{"formula": "Si(100)-(2×1) with two H per dimer, one on each dimer atom", "case": "reaction Si-H* + SiCl4 → Si-Cl* + SiHCl3, supercell area of 1.18 nm²", "xc": "r2SCAN+rVV10", "Si-Cl distance at the transition state (a bond that the reaction forms) [Å]": 2.36, "Si-H distance at the transition state (a bond that the reaction forms) [Å]": 1.59, "Si-H distance at the transition state (a bond that the reaction breaks) [Å]": 1.86, "Si-Cl distance at the transition state (a bond that the reaction breaks) [Å]": 2.23, "lower bound on the transition state's imaginary frequency [cm-1]": 123, "zero-point correction to the transition-state energy (relative to the separated reactants) [eV]": 0.01}
{"formula": "Cl-terminated Si₀.₅Ge₀.₅(100)-(2×1) (one Cl per dimer atom)", "case": "reaction Cl* + SiH2Cl2 → H* + SiHCl3, supercell area of 1.22 nm²", "xc": "r2SCAN+rVV10", "remark": "one random arrangement of the alloy", "Si-Cl distance at the transition state (a bond that the reaction forms) [Å]": 2.63, "H-Ge distance at the transition state (a bond that the reaction forms) [Å]": 1.76, "Si-H distance at the transition state (a bond that the reaction breaks) [Å]": 1.60, "Cl-Ge distance at the transition state (a bond that the reaction breaks) [Å]": 2.85, "lower bound on the transition state's imaginary frequency [cm-1]": 97, "zero-point correction to the transition-state energy (relative to the separated reactants) [eV]": -0.01}
{"formula": "α-cristobalite SiO2(101) with 4.9 single silanols per nm²", "case": "etch step (*O)2(*S)SiF + HCl(g) → (*O)2SiClF + *SH (HCl breaking the Si-S back bond; S in place of one of the site's O neighbours), 1.63 nm² cell", "xc": "r2SCAN+rVV10", "Si-Cl distance at the transition state (a bond that the reaction forms) [Å]": 2.72, "S-H distance at the transition state (a bond that the reaction forms) [Å]": 1.38, "Cl-H distance at the transition state (a bond that the reaction breaks) [Å]": 2.17, "Si-S distance at the transition state (a bond that the reaction breaks) [Å]": 2.21}
{"formula": "NH₂/NH-terminated β-Si₃N₄(0001) (6.0 NH₂/nm², 6.0 NH/nm²)", "case": "etch step (*N)2(*NH)Si(CF3) + HCl(g) → (*N)2(*NH)SiCl + CHF3(g) (HCl replacing CF3), in-plane cell area of 1.50 nm²", "xc": "r2SCAN+rVV10", "Si-Cl distance at the transition state (a bond that the reaction forms) [Å]": 3.60, "C-H distance at the transition state (a bond that the reaction forms) [Å]": 1.46, "Cl-H distance at the transition state (a bond that the reaction breaks) [Å]": 1.52, "Si-C distance at the transition state (a bond that the reaction breaks) [Å]": 2.74, "lower bound on the transition state's imaginary frequency [cm-1]": 719}
{"formula": "bare TiN(100) slab", "case": "reaction Si2Cl6 → Si(SiCl3)Cl2* + Cl*, supercell area of 1.16 nm²", "xc": "r2SCAN+rVV10", "remark": "an unconfirmed saddle", "Si-Cl distance at the transition state (a bond that the reaction breaks) [Å]": 2.95, "lower bound on the transition state's imaginary frequency [cm-1]": 37}